Calculated properties

We ran r2SCAN+SOC on the In2Pd4La(101) surface (I4/mmm) (film 8.7 angstroms in thickness) and found that its density of states N(E) averaged over approximately E_F ± 0.2 eV is 0.442 states/eV per atom.
We ran DFT (r2SCAN) on the Zn2MgSr(11-20) surface (R-3m) (film 6.9 angstroms in thickness) and found that its density of states N(E) averaged over approximately E_F ± 0.2 eV is 0.726 states/eV per atom.
We ran DFT-PBEsol on NdRuAsO (P4/nmm) and found that its density of states N(E) averaged over approximately E_F ± 0.2 eV is 1.682 states/eV per atom, its spin polarisation of the electronic states near the Fermi level is 85.23 % and its largest local magnetic moment (spin contribution) is 2.872 μB.
When the NiRuY2(110) surface (Fm-3m) (film 9.5 angstroms in thickness) is calculated with DFT-PBEsol (remark: doubtful), the density of states N(E) averaged over approximately E_F ± 0.2 eV is 0.783 states/eV per atom.
We ran optB86b-vdW on a (110) film of W2PtPd3 (about 9 Å thick (on the ordered crystal's own axes), with Ag for the outermost Pd) and found that its density of states N(E) averaged over approximately E_F ± 0.2 eV is 0.608 states/eV per atom.
We ran PBEsol+D4 on the NaCl-type AmP(110) surface (film 8.0 angstroms in thickness) and found that its density of states N(E) averaged over approximately E_F ± 0.2 eV is 1.325 states/eV per atom, its spin polarisation of the electronic states near the Fermi level is 98.98 % and its largest local magnetic moment (spin contribution) is 5.926 μB.
When the AlAu6Pd2(100) surface (C2/m) (film 21.1 angstroms in thickness) is calculated with vdW-DF3-opt2, the density of states N(E) averaged over approximately E_F ± 0.2 eV is 0.322 states/eV per atom.
When the (110) surface of Co2Ni2GeSi3 (Fmm2) (6.6 Å film) is calculated with HISS, the density of states N(E) averaged over approximately E_F ± 0.2 eV is 0.164 states/eV per atom, the spin polarisation of the electronic states near the Fermi level is 3.16 % and the largest local magnetic moment (spin contribution) is 1.660 μB.
We ran DFT-PBEsol on GaRh2V (P4/mmm) and found that its density of states N(E) averaged over approximately E_F ± 0.2 eV is 0.651 states/eV per atom, its Fermi velocity averaged over the Fermi surface is 4.586 10⁵ m/s, its modulus of rigidity (Hill average) is 107.4 GPa, its E_Hill is 279.6 GPa, its elastic constant C11 is 413.3 GPa and its elastic constant C12 is 111.7 GPa.
We ran DFT (r2SCAN) on the (10-10) surface of TiNbSi (P-62m) (17.6 Å film) and found that its density of states N(E) averaged over approximately E_F ± 0.2 eV is 0.619 states/eV per atom.
When MoW4Nb3 (P4mm) is calculated with hybrid DFT (HSE06), the density of states N(E) averaged over approximately E_F ± 0.2 eV is 0.453 states/eV per atom.
We ran DFT (LDA) on the AlZn3Ca2(10-10) surface (P63/mmc) (film 9.6 angstroms in thickness) and found that its density of states N(E) averaged over approximately E_F ± 0.2 eV is 0.428 states/eV per atom.